First-principles data

bare m-ZrO2(001) surface, etch step NF3(g) → F (on 2 Zr) + NF2 (near the surface, with no covalent bond to it) (NF3 breaking its N-F bond), 1.07 nm² cell; r²SCAN+rVV10 (remark: the surface is metastable, as it has a lower form); r(F-N) at the TS, bond broken 1.83 Å; lower bound on the imaginary-mode wavenumber of the transition state 406 cm^-1
clean GaAs(110) surface, etch step NF3(g) → F (on 1 Ga) + NF2 (on 1 As) (NF3 breaking its N-F bond), 1.35 nm² cell; r²SCAN+rVV10; scissile F–N bond length in the transition structure 1.58 Å; lower bound for the imaginary wavenumber at the transition state 274 cm^-1